Compound; System; Theory; Remark; Result
amorphous In-Zn mixed oxide with a molar In-to-Zn ratio of 2:1; In atom (bonded to 5 O at 2.09 to 2.24 Å), defect-free, quenched sample 5; r²SCAN with semicore states; "such values missed their lab check, which had only other elements; a learned potential made the glass"; quadrupole coupling C_Q of ¹¹⁵In 205 MHz
amorphous In-Zn mixed oxide with a molar In-to-Zn ratio of 5:1; "In atom (bonded to 6 O and 1 H; to 6 O without the defect; 2.24 Å from the defect) at interstitial H (charge -1; as H on metal; nearest metals In at 1.8 Å, In at 2.2 Å, In at 2.8 Å, In at 3.0 Å and In at 3.3 Å)"; HSE06 on r²SCAN geometries; "such values missed their lab check, which had only other elements; a learned potential made the glass; the structure isn't a minimum in HSE06; usually not the lowest form at this charge"; quadrupole coupling C_Q of ¹¹⁵In -274 MHz
amorphous In-Ga-Zn-O (In:Ga:Zn = 3:2:1); "In atom (bonded to 5 O; to 4 O without the defect; 2.45 Å from the defect) at interstitial H (charge +1; as a hydroxyl; nearest metals In at 2.4 Å, In at 2.6 Å, Ga at 3.0 Å, In at 3.1 Å and In at 3.3 Å)"; DFT-r2SCAN; "such values missed their lab check, which had only other elements; a learned potential made the glass"; "quadrupole coupling C_Q of ¹¹⁵In -313 MHz; field-gradient asymmetry η 0.74"
am-In2O3; "In atom (bonded to 5 O; 2.90 Å from the defect) at interstitial H (charge +1; as a hydroxyl; nearest metals In at 2.4 Å, In at 2.6 Å, In at 2.7 Å, In at 2.9 Å and In at 3.0 Å)"; HSE06 on r²SCAN geometries; "such values missed their lab check, which had only other elements; a learned potential made the glass; the sign means little, as η is near 1"; quadrupole coupling C_Q of ¹¹⁵In -221 MHz
amorphous In-Zn mixed oxide with a molar In-to-Zn ratio of 1:5; "In atom (bonded to 5 O; to 6 O without the defect; 2.49 Å from the defect) at an O vacancy (charge +2; the missing O was bonded to 2 In and 2 Zn; nearest metals In at 2.4 Å, In at 2.5 Å, Zn at 2.6 Å, Zn at 2.6 Å and Zn at 3.4 Å)"; DFT-r2SCAN; "such values missed their lab check, which had only other elements; a learned potential made the glass"; "quadrupole coupling C_Q of ¹¹⁵In -250 MHz; field-gradient asymmetry η 0.81"
amorphous In-Ga-Zn oxide (In:Ga:Zn = 3:1:1); "In atom (bonded to 5 O; 3.87 Å from the defect) at an O vacancy with one H 2.8 Å away (charge -1; as H on metal; the missing O was bonded to 3 In and 1 Ga; the metals nearest to the vacant site are Ga at 1.4 Å, In at 2.0 Å, In at 2.5 Å, In at 3.6 Å and Ga at 3.9 Å)"; DFT-r2SCAN; "such values missed their lab check, which had only other elements; a learned potential made the glass; metals trap two of the electrons, and in HSE06 such forms are almost never as stable as charge +1"; "quadrupole coupling C_Q of ¹¹⁵In 329 MHz; field-gradient asymmetry η 0.51"
amorphous In-Ga-Zn oxide (In:Ga:Zn = 2:1:3); "In atom (bonded to 5 O and 1 H; to 6 O without the defect; 2.31 Å from the defect) at an O vacancy holding one H (charge +1; as H on metal; the missing O was bonded to 3 In and 1 Zn; nearest metals In at 2.0 Å, Zn at 2.3 Å, In at 2.4 Å, In at 2.5 Å and Zn at 2.8 Å)"; DFT-r2SCAN; "such values missed their lab check, which had only other elements; a learned potential made the glass"; "quadrupole coupling C_Q of ¹¹⁵In 176 MHz; field-gradient asymmetry η 0.59"
amorphous In-Ga-Zn-O (In:Ga:Zn = 1:1:2); "In atom (bonded to 5 O; 3.35 Å from the defect) at interstitial H (charge -1; as H on metal; nearest metals Zn at 1.7 Å, Ga at 1.7 Å, Zn at 2.6 Å, Ga at 3.2 Å and In at 3.3 Å)"; LAK on r²SCAN geometries; "such values missed their lab check, which had only other elements; a learned potential made the glass; usually not the lowest form at this charge; includes a lasting rearrangement of the glass"; quadrupole coupling C_Q of ¹¹⁵In 207 MHz
amorphous In-Ga-Zn-O (In:Ga:Zn = 2:3:1); "In atom (bonded to 4 O; to 5 O without the defect; 2.30 Å from the defect) at an O vacancy (charge +2; the missing O was bonded to 1 In, 1 Ga and 1 Zn; nearest metals Zn at 1.7 Å, Ga at 1.9 Å, In at 2.3 Å, Ga at 3.5 Å and Ga at 3.8 Å)"; LAK on r²SCAN geometries; "such values missed their lab check, which had only other elements; a learned potential made the glass"; quadrupole coupling C_Q of ¹¹⁵In 460 MHz
amorphous In-Ga-Zn-O (In:Ga:Zn = 5:1:6); "In atom (bonded to 4 O; 3.92 Å from the defect) at an O vacancy with one H 2.7 Å away (charge -1; as H on metal; the missing O was bonded to 1 In, 1 Ga and 1 Zn; the metals nearest to the vacant site are Ga at 1.6 Å, Zn at 1.7 Å, In at 2.3 Å, Zn at 3.2 Å and Zn at 3.7 Å)"; DFT-r2SCAN; "such values missed their lab check, which had only other elements; a learned potential made the glass; it may ionize in a larger cell; metals trap two of the electrons, and in HSE06 such forms are almost never as stable as charge +1; the sign means little, as η is near 1"; "quadrupole coupling C_Q of ¹¹⁵In 262 MHz; field-gradient asymmetry η 0.95"
amorphous In-Ga oxide (In:Ga = 1:2); In atom (bonded to 6 O at 2.10 to 2.48 Å), defect-free, quenched sample 7; r²SCAN with semicore states; "such values missed their lab check, which had only other elements; a learned potential made the glass"; quadrupole coupling C_Q of ¹¹⁵In 375 MHz
amorphous In-Ga-Zn-O (In:Ga:Zn = 10:1:1); In atom (bonded to 5 O at 2.06 to 2.17 Å), defect-free, quenched sample 5; r²SCAN with semicore states; "such values missed their lab check, which had only other elements; a learned potential made the glass; the sign means little, as η is near 1"; quadrupole coupling C_Q of ¹¹⁵In 250 MHz
amorphous In-Ga mixed oxide with a molar In-to-Ga ratio of 2:1; "In atom (bonded to 5 O; 3.58 Å from the defect) at interstitial H (charge -1; as a hydroxyl; nearest metals In at 2.6 Å, In at 2.6 Å, Ga at 2.8 Å, Ga at 2.9 Å and In at 2.9 Å)"; LAK on r²SCAN geometries; "such values missed their lab check, which had only other elements; a learned potential made the glass; it may ionize in a larger cell; metals trap two of the electrons, and in HSE06 such forms are almost never as stable as charge +1; includes a lasting rearrangement of the glass; the sign means little, as η is near 1"; quadrupole coupling C_Q of ¹¹⁵In -101 MHz
amorphous In-Ga-Zn-O (In:Ga:Zn = 2:1:2); "In atom (with a share of the trapped electrons; neighbours O at 2.10, 2.24, 2.28 and 2.46 Å; nearest metal Ga at 2.62 Å; 2.2 Å from the defect) at an O vacancy holding one H (charge -1; as H on metal; the missing O was bonded to 3 In and 1 Ga; nearest metals Ga at 1.8 Å, In at 2.2 Å, In at 2.4 Å, In at 2.5 Å and Ga at 3.4 Å)"; DFT-r2SCAN; "such values missed their lab check, which had only other elements; a learned potential made the glass; it may ionize in a larger cell; metals trap two of the electrons, and in HSE06 such forms are almost never as stable as charge +1"; "quadrupole coupling C_Q of ¹¹⁵In -409 MHz; field-gradient asymmetry η 0.32"
amorphous In-Zn mixed oxide with a molar In-to-Zn ratio of 1:3; In atom (bonded to 5 O at 2.06 to 2.25 Å), defect-free, quenched sample 7; r²SCAN with semicore states; "such values missed their lab check, which had only other elements; a learned potential made the glass; the sign means little, as η is near 1"; quadrupole coupling C_Q of ¹¹⁵In -121 MHz
amorphous In-Ga mixed oxide with a molar In-to-Ga ratio of 1:1; In atom (bonded to 6 O at 2.05 to 2.59 Å), defect-free, quenched sample 5; LAK on r²SCAN geometries; "such values missed their lab check, which had only other elements; a learned potential made the glass; the sign means little, as η is near 1"; quadrupole coupling C_Q of ¹¹⁵In 67 MHz